First-principles data

| Compound | Symmetry | System | Method | Remark | Highest Γ-point phonon frequency [cm-1] |
|---|---|---|---|---|---|
| ordered BaZn0.5Cd1.5Ge2 | C222 | in the Ba2MgCd3Ge4 lattice | r²SCAN | without LO-TO splitting | 189 |
| Zr2NbCo2 | Immm | +3.6% biaxial strain parallel to (001) | GGA-PBEsol | without LO-TO splitting | 221 |
| HgBe3Se3Te | P3m1 | - | HSE | without LO-TO splitting | 555 |
| HfPdAgSn | F-43m | - | DFT-LDA | without LO-TO splitting | 149 |
| TiTa2Al4 | I4/mmm | - | HSE | without LO-TO splitting | 450 |
| InCu2Sb | R-3m | - | PET-OMat-S (machine-learned potential) | without LO-TO splitting | 155 |
| Sc3BiSeTe5 | Cm | -2% biaxial strain parallel to (100) | r2SCAN+rVV10 | without LO-TO splitting | 269 |
| MnRh2Ga | Fm-3m | uniaxial [001] strain of +1.5%, laterally clamped | HSE | without LO-TO splitting | 241 |
| MgLi5 | P-62m | on the lattice of MgSn5 | SevenNet-0 (machine-learned potential) | without LO-TO splitting | 203 |
| YCoSn2 | Cmcm | - | MACE-MPA-0 (machine-learned potential) | without LO-TO splitting | 193 |
| ZrSn2Ga | I4/mmm | - | HSEsol | without LO-TO splitting | 157 |
| W3Ge5As | C2 | - | r²SCAN | without LO-TO splitting | 250 |
| CaRhZn5 | P4/mmm | - | SevenNet-l3i5 (machine-learned potential) | without LO-TO splitting | 205 |
| Ba3FeBi2O9 | P-3m1 | - | GGA-PBEsol | without LO-TO splitting | 529 |
| TiRuNiAl | F-43m | - | DFT-LDA | without LO-TO splitting | 333 |
| CaAgAl4Ge2 | R-3m | - | r²SCAN | without LO-TO splitting | 305 |